Calculated properties

Calculations on an O atom (neighbours Zn at 1.97 Å (which has 4 O), Zn at 2.04 Å (4 O), In at 2.09 Å (5 O), In at 2.18 Å (6 O); 2.69 Å from the defect) at an O vacancy holding one H (charge +1; as H on metal; the missing O was bonded to 2 In and 1 Zn; nearest metals In at 2.0 Å, Zn at 2.1 Å, In at 2.2 Å, In at 3.1 Å and Zn at 3.7 Å) in a-InZnO (In:Zn = 1:1) with LAK on r2SCAN geometries (remark: such values missed their lab check; a learned potential made the glass) yield a ¹⁷O quadrupole coupling C_Q (eQV_zz/h) of 3.57 MHz and a quadrupolar asymmetry parameter η_Q of 0.20.

With HSE06 on r2SCAN geometries, we obtain for an O atom (bonded to 2 Ga and 2 Zn; 3.42 Å from the defect) at an O vacancy holding two H (charge +2; as one H on metal and a hydroxyl; the missing O was bonded to 2 Ga and 1 Zn; nearest metals Ga at 2.0 Å, Zn at 2.1 Å, Ga at 2.5 Å, Ga at 3.1 Å and In at 3.4 Å) in amorphous InGaZnO4 (remark: such values missed their lab check; a learned potential made the glass) a ¹⁷O quadrupole coupling C_Q (eQV_zz/h) of 3.27 MHz.

With HSE06 on r2SCAN geometries, we obtain for an O atom (bonded to 3 In and 1 Ga at 1.91 to 2.34 Å) in a-InGaO (In:Ga = 1:1) (defect-free, quenched sample 3) (remark: such values missed their lab check; a learned potential made the glass) a ¹⁷O quadrupole coupling C_Q (eQV_zz/h) of -2.06 MHz.

Calculations on an O atom (bonded to 1 In and 2 Ga; 3.39 Å from the defect) at an O vacancy holding one H (charge -1; as H on metal; the missing O was bonded to 2 In, 1 Ga and 1 Zn; nearest metals Ga at 1.8 Å, In at 1.9 Å, Zn at 2.6 Å, In at 3.0 Å and Ga at 3.6 Å) in amorphous In-Ga-Zn oxide (In:Ga:Zn = 1:3:2) with DFT-r2SCAN (remark: such values missed their lab check; a learned potential made the glass; it may ionize in a larger cell; metals trap two of the electrons, and in HSE06 such forms are almost never as stable as charge +1) yield a ¹⁷O quadrupole coupling C_Q (eQV_zz/h) of 4.63 MHz and a quadrupolar asymmetry parameter η_Q of 0.44.

Calculations on an O atom (bonded to 1 In, 2 Ga and 1 Zn at 1.92 to 2.19 Å) in amorphous mixed oxide of indium, gallium and zinc in the atomic proportions 2:2:1 (defect-free, quenched sample 3) with HSE06 on r2SCAN geometries (remark: such values missed their lab check; a learned potential made the glass) yield a ¹⁷O quadrupole coupling C_Q (eQV_zz/h) of 2.27 MHz.

With HSE06 on r2SCAN geometries, we obtain for an O atom (bonded to 3 Ga; 3.04 Å from the defect) at an O vacancy (charge 0; the missing O was bonded to 1 In and 2 Ga; nearest metals Ga at 1.5 Å, Ga at 1.5 Å, In at 2.3 Å, Ga at 2.7 Å and Ga at 3.5 Å) in amorphous mixed oxide of indium, gallium and zinc in the atomic proportions 2:3:1 (remark: such values missed their lab check; a learned potential made the glass) a ¹⁷O quadrupole coupling C_Q (eQV_zz/h) of 4.53 MHz.

With HSE06 on r2SCAN geometries, we obtain for an O atom (bonded to 1 In, 1 Ga and 1 Zn at 1.79 to 2.15 Å) in amorphous In-Ga-Zn oxide (In:Ga:Zn = 1:2:1) (defect-free, quenched sample 2) (remark: such values missed their lab check; a learned potential made the glass) a ¹⁷O quadrupole coupling C_Q (eQV_zz/h) of 5.83 MHz.

Calculations on an O atom (bonded to 2 In, 1 Ga and 1 Zn; 2.48 Å from the defect) at interstitial H (charge +1; as a hydroxyl; nearest metals Zn at 2.2 Å, Zn at 2.5 Å, In at 2.6 Å, In at 2.7 Å and Ga at 2.9 Å) in amorphous In-Ga-Zn oxide (In:Ga:Zn = 5:1:6) with HSE06 on r2SCAN geometries (remark: such values missed their lab check; a learned potential made the glass) yield a ¹⁷O quadrupole coupling C_Q (eQV_zz/h) of -3.10 MHz.